GaAlO3 in R3m, sheet, 1 layer; HSE06 hybrid DFT (remark: doubtful); electron affinity (EA): 6.58 eV
Zn2Ti3O8 in R-3m, (0001) surface, 14.1 Å film; DFT (PBEsol); electron affinity (EA): 4.36 eV
ZnGa<sub>2</sub>S<sub>4</sub> in No. 121, (101) surface plane, thickness t = 18.6 Å; HSE06+D4; electron affinity (EA): 3.97 eV
In<sub>2</sub>PBr in No. 31, 2D form, 2 layers thick; PBE+D3(BJ); electron affinity (EA): 5.32 eV
NaZnSb in No. 129, (100) surface plane, thickness t = 8.8 Å; RPBE; electron affinity (EA): 2.65 eV
Sc2Te3 in R-3m, sheet, 3 layers; HSE06 hybrid DFT; electron affinity (EA): 4.60 eV
KF, (001) surface slab, approx. thickness 14 Å, Ag instead of the outermost K; HSE06@PBE; electron affinity (EA): 4.14 eV
Al<sub>2</sub>S<sub>3</sub> in No. 167, (0001) surface plane, thickness t = 10.9 Å; WC; electron affinity (EA): 5.98 eV
Zr<sub>2</sub>SnPtS<sub>8</sub> in No. 12, 2D form, number of layers: 1; DFT-LDA; electron affinity (EA): 5.67 eV
Pb<sub>3</sub>SnO<sub>4</sub> in No. 25, 2D form, number of layers: 1; rev-vdW-DF2 (remark: doubtful); electron affinity (EA): 2.81 eV
GaAl<sub>4</sub>P<sub>4</sub>As in No. 160, (11-20) surface plane, thickness t = 3.9 Å; HSE06 hybrid DFT; electron affinity (EA): 3.47 eV
Mg3H2Cl4 in I4/mmm, (100) surface, 14.6 Å film; DFT (PBEsol); electron affinity (EA): 3.39 eV
KAgSb2S4 in C2, (100) surface, 10.2 Å film; DFT (PBEsol); electron affinity (EA): 3.67 eV
In4Se3S in Cm, sheet, 2 layers; r2SCAN+D3(BJ) (remark: doubtful); electron affinity (EA): 4.37 eV
WMo<sub>2</sub>S<sub>6</sub> in No. 8, 2D form, number of layers: 1; HSE06 hybrid DFT; electron affinity (EA): 4.03 eV
Ga<sub>4</sub>AlP<sub>5</sub> in No. 119, (100) surface plane, thickness t = 7.8 Å; DFT (PBE); electron affinity (EA): 4.13 eV